Computed values

BaNi₂PbSi (space group I4mm, #107), constrained to the BaNi₂GeSi lattice by DFT (LDA) => density of states within about 0.2 eV of the Fermi level 0.711 states/eV per atom
hexagonal close-packed Ag by DFT-PBE => density of states within about 0.2 eV of the Fermi level 0.277 states/eV per atom, mean Fermi velocity 13.43 10⁵ m/s, Drude plasma energy (mean over directions) 8.985 eV, Drude plasma energy (in the basal plane) 9.017 eV, Drude plasma energy (along c) 8.921 eV, resistivity times mean free path, ρλ (mean over directions) 8.743 10⁻¹⁶ Ω m² [expt.: Ag (Fm-3m): plasma energy 8.81 eV, plasma energy 9.2 eV (Drude fit with constant interband permittivity)]
Zr2AgCu3 (space group P3m1), on the lattice of Ti2AgCu3 by DFT-PBEsol => density of states within about 0.2 eV of the Fermi level 0.489 states/eV per atom
MnNiSSe (space group Pmc21) by DFT-PBEsol => density of states within about 0.2 eV of the Fermi level 0.425 states/eV per atom, spin polarisation near the Fermi level 78.45 %, largest spin moment on one atom 3.342 μB
Fe₂CoPd₂Ni (space group Amm2, #38) by DFT-r2SCAN => density of states within about 0.2 eV of the Fermi level 0.655 states/eV per atom, spin polarisation near the Fermi level -56.36 %, largest spin moment on one atom 3.216 μB
FeCoNi₂ (space group Pmma, #51), -0.8% (001) biaxial strain by DFT-PBEsol => density of states within about 0.2 eV of the Fermi level 0.713 states/eV per atom, spin polarisation near the Fermi level -51.35 %, largest spin moment on one atom 2.671 μB, energy relative to the unstrained cell 2.093 meV/atom, mean in-plane stress, positive in tension -3.760 GPa
IrGe (space group Pnma, #62), +0.5% (001) biaxial strain by DFT-PBEsol => density of states within about 0.2 eV of the Fermi level 0.568 states/eV per atom, energy relative to the unstrained cell 0.558 meV/atom, mean in-plane stress, positive in tension 1.411 GPa
Fe4STe3 (space group I4mm) by DFT (LDA) => density of states within about 0.2 eV of the Fermi level 0.961 states/eV per atom, spin polarisation near the Fermi level -14.18 %, largest spin moment on one atom 1.700 μB
HfTi2CN2 (space group P3m1), on the lattice of HfZr2CN2 by DFT-r2SCAN => density of states within about 0.2 eV of the Fermi level 0.427 states/eV per atom
Sc2C (space group P-3m1) by DFT (LDA) => density of states within about 0.2 eV of the Fermi level 0.918 states/eV per atom, mean Fermi velocity 2.081 10⁵ m/s
PbSi₂C₂Sn (space group P3m1, #156) by DFT (LDA) => density of states within about 0.2 eV of the Fermi level 0.317 states/eV per atom
ordered W₀.₅Mo₀.₅N (space group P3m1, #156), (101̄0)-plane biaxial strain: -1.5%, cell clamped out of plane by DFT (LDA) => density of states within about 0.2 eV of the Fermi level 0.327 states/eV per atom
ZrN (space group P6₃/mmc, #194) by DFT-PBEsol => density of states within about 0.2 eV of the Fermi level 0.258 states/eV per atom
AuAg₃In₂ (space group P6̄m2, #187), (0001)-plane biaxial strain: +3.6%, cell clamped out of plane by PBEsol+D3(BJ) => density of states within about 0.2 eV of the Fermi level 0.239 states/eV per atom
MgHfSb₂ (space group R3̄m, #166) by DFT (LDA) => density of states within about 0.2 eV of the Fermi level 0.332 states/eV per atom, mean Fermi velocity 5.986 10⁵ m/s
PtNi₅Si₃ (space group Amm2, #38), -1.2% (001) biaxial strain by DFT-PBE => density of states within about 0.2 eV of the Fermi level 0.274 states/eV per atom
TaNb₂P₃ (space group Immm, #71) by DFT-PBE => density of states within about 0.2 eV of the Fermi level 0.681 states/eV per atom
Pt₃Bi₂ (space group P3̄m1, #164) by DFT-PBEsol => density of states within about 0.2 eV of the Fermi level 0.563 states/eV per atom
VMo₃P₄ (space group Pmm2, #25), under uniaxial strain of +3% in the [001] direction by DFT (LDA) => density of states within about 0.2 eV of the Fermi level 0.576 states/eV per atom
Cr₃AuZn₂ (space group P3̄m1, #164) by DFT (LDA) => density of states within about 0.2 eV of the Fermi level 1.145 states/eV per atom, spin polarisation near the Fermi level 23.14 %, largest spin moment on one atom 2.917 μB
Al4N3As (space group Pmm2), on the lattice of Ga4N3As by DFT-PBEsol (remark: doubtful: the k-mesh, or the interpolation on it, may be too coarse) => density of states within about 0.2 eV of the Fermi level 0.104 states/eV per atom
La₂Au₃Sb (space group Pmm2, #25), +0.5% (001) biaxial strain by DFT-PBE => density of states within about 0.2 eV of the Fermi level 0.537 states/eV per atom, energy relative to the unstrained cell 0.348 meV/atom, mean in-plane stress, positive in tension 0.493 GPa
CuGeO₂ (space group P4/nmm, #129), external pressure of 7.5 GPa by DFT-PBE => density of states within about 0.2 eV of the Fermi level 0.360 states/eV per atom
TaWS4, sheet, -1.5% biaxial strain in its plane by DFT-PBE => density of states within about 0.2 eV of the Fermi level 0.439 states/eV per atom, energy relative to the unstrained cell 7.847 meV/atom, mean in-plane stress, positive in tension -2.603 N/m